Ir4InSe8 in I-4m2, Ru substituting for Ir, 1 in 8 by OFR2 → D(E) averaged from about 0.4 eV below to about 0.4 eV above E_F 0.433 states/eV per atom
Mo1 V3 in Fm-3m, no. 225, (110) facet, 6.4 Å thick by DFT (r2SCAN) → mean distance to the closest neighbouring atom 2.566 Å, distance between the top and bottom atomic planes of the slab 4.239 Å, shortest interatomic distance 2.539 Å
Au3 Cu1 in Pm-3m, no. 221, beryllium-on-gold substitution (BeAu), site fraction 1/24 by optB86b-vdW (remark: doubtful: it includes the strain energy of another functional's geometry) → energy of substitution 0.21 eV
RhCoP in P4/nmm by hybrid DFT (HSE06) → D(E) averaged from about 0.2 eV below to about 0.2 eV above E_F 0.502 states/eV per atom
chalcopyrite AgGaS2 in I-42d, no. 122, vanadium-on-silver substitution, site fraction 1/8 by DFT (r2SCAN) → total spin magnetic moment of the cell 3.925 μ_B, max. atomic spin moment m_s 2.873 μ_B
LiAgUF8 in I-4m2 by hybrid DFT (HSE06) → ρ 4.944 g/cm³, mean distance to the closest neighbouring atom 2.173 Å, lattice parameter a 5.668 Å, cell length c 10.56 Å, avg. distance from Ag to its 8 NNs 2.499 Å, avg. distance from Li to its 8 NNs 2.436 Å
CdHgSSe in Cm, neutral S vacancy (site 2 of 4), 32-atom cell, from the pure elements by r²SCAN+SOC (remark: doubtful: it includes the strain energy of another functional's geometry) → defect formation energy 1.74 eV
S7 Se1 V2 W2 in Cm, no. 8, neutral vacant vanadium site (Va_V) (site 1 of 2), supercell size: 24 atoms by r²SCAN+D3(BJ) (remark: doubtful: the cell, or its vacuum, may be too small for this result) → D(E) averaged from about 0.4 eV below to about 0.4 eV above E_F 0.189 states/eV per atom, spin polarization near E_F 22.56 %, total spin magnetic moment of the cell 1.05 μ_B, max. atomic spin moment m_s 0.638 μ_B
Co2Ni in I4/mmm, (100) surface, 4.9 Å film by DFT-PBEsol → specific surface energy 2.81 J/m²
Co3 Si1 Ta2 in P63/mmc, no. 194, gallium-on-silicon substitution (GaSi), site fraction 1/6 by hybrid DFT (HSE06) → D(E) averaged from about 0.4 eV below to about 0.4 eV above E_F 0.600 states/eV per atom
Cd1 Hg2 Se4 Sn1 in Pmn21, no. 31, (110) facet, 11.4 Å thick by HSE12s → calculated lowest direct band-gap energy E_dir 1.669 eV
Ni5 Pt6 Zn1 in Immm, no. 71, (001) facet, 17.2 Å thick by DFT-PBEsol → vacuum work function 5.40 eV
BaSrAgBi in F-43m by DFT-PBEsol → cell volume per atom 33.2 Å^3/atom
Ni1 Ru4 V3 in I4/mmm, no. 139 by DFT-PBEsol → frequency of the lowest Γ-point optical mode (negative values denote imaginary frequencies) -53.58 cm⁻¹
Al2 Co3 Ga2 in R-3m, no. 166, (0001) facet, 19.2 Å thick by hybrid DFT (HSE06) → vacuum work function 4.75 eV
Ti2InN in P63/mmc by optB88-vdW → D(E) averaged from about 0.4 eV below to about 0.4 eV above E_F 0.546 states/eV per atom
In3 N2 P1 in P3m1, no. 156, neutral vacant nitrogen site (VN) (site 2 of 4), supercell size: 36 atoms by r²SCAN+SOC → D(E) averaged from about 0.4 eV below to about 0.4 eV above E_F 0.132 states/eV per atom
Al7 Ga1 Sb8 in P1, no. 1, neutral vacant aluminum site (VAl) (site 2 of 7), supercell size: 48 atoms, reference: pure elements by optB88-vdW (remark: doubtful: it includes the strain energy of another functional's geometry) → defect formation energy 2.56 eV
V3Cr2Al2 in R-3m, neutral Cr vacancy, 28-atom cell by DFT-PBEsol → D(E) averaged from about 0.4 eV below to about 0.4 eV above E_F 1.057 states/eV per atom, spin polarization near E_F 3.19 %, total spin magnetic moment of the cell 2.93 μ_B, max. atomic spin moment m_s 0.928 μ_B
Pt1 Sb5 Ti10 in I422, no. 97, neutral antisite titanium on the antimony sublattice (TiSb) (next to 10 Ti), supercell size: 32 atoms, reference: pure elements by DFT (LDA) (remark: doubtful: it includes the strain energy of another functional's geometry) → defect formation energy 2.18 eV
Ag8 Pd1 in I4/mmm, no. 139 by PET-MAD-S 1.6 (machine-learned potential) → cell volume per atom 17.2 Å^3/atom
C1 N6 Ta5 W2 in P3m1, no. 156 by DFT-PBEsol → elastic constant C33 801.6 GPa, elastic constant C44 164.1 GPa, Poisson's ratio (Voigt–Reuss–Hill average) 0.265
Ir1 La4 O7 in C2/m, no. 12 by hybrid DFT (HSE06) → D(E) averaged from about 0.4 eV below to about 0.4 eV above E_F 0.120 states/eV per atom
La2 Mo1 O6 in P21/c, no. 14, neutral helium interstitial defect (He_i), supercell size: 36 atoms, reference: pure elements by DFT (r2SCAN) → defect formation energy 0.30 eV